Computed values

- IOF3 (P212121): r2SCAN+rVV10 formation enthalpy -1.33 eV/atom
- Sn3Ir2CoY3 (P-62m): DFT-r2SCAN formation enthalpy -0.76 eV/atom
- LuWN3 (Pna21): r2SCAN+rVV10 formation enthalpy -1.23 eV/atom
- BeNi3Sc2 (P63/mmc): DFT-r2SCAN formation enthalpy -0.48 eV/atom
- KCs2As (P213): DFT-PBE formation enthalpy -0.21 eV/atom
- AuPO4 (C2/c): DFT-HSE06 formation enthalpy -1.35 eV/atom
- RbPdHg3 (P63/mmc): r2SCAN+rVV10 formation enthalpy -0.24 eV/atom
- GeAs2 (P-3m1): DFT-r2SCAN formation enthalpy 0.19 eV/atom
- CrGa2FeO6 (Pc): r2SCAN+U formation enthalpy -2.08 eV/atom
- PdNaF4 (P21/c): DFT-PBE formation enthalpy -1.82 eV/atom
- NaOH (I4/m): DFT-PBE formation enthalpy -1.30 eV/atom; vs lab value: NaOH (α, Cmcm): formation enthalpy = -426.6 kJ/mol, or -1.474 eV/atom (298 K)
- CuAu-type GaCuS2: DFT-r2SCAN formation enthalpy -0.70 eV/atom
- AlNaSiS4 (I-4): DFT-HSE06 formation enthalpy -1.09 eV/atom
- CoSr4O5 (Pmmn): DFT-r2SCAN formation enthalpy -2.57 eV/atom
- LiC3I (P-1): r2SCAN+rVV10 formation enthalpy -0.51 eV/atom
- Al7NiVTi (I4/mmm): DFT-r2SCAN formation enthalpy -0.42 eV/atom
- CoO2 (Pbcn): r2SCAN+rVV10 formation enthalpy -1.17 eV/atom
- NiMnP (P4/nmm): DFT-PBE formation enthalpy -0.52 eV/atom
- OsYC (P42/mmc): DFT-PBE formation enthalpy -0.20 eV/atom
- CrKBr2F2 (C2/c): r2SCAN+U formation enthalpy -2.21 eV/atom
- BeNi3 (P4/mmm): DFT-r2SCAN formation enthalpy -0.21 eV/atom
- Li3Na2Si2H13 (P-1): DFT-r2SCAN formation enthalpy -0.14 eV/atom
- SbIBr2Cl8 (P-1): r2SCAN+D4 formation enthalpy -0.50 eV/atom
- CoAsS (P21/c): DFT-PBE formation enthalpy -0.45 eV/atom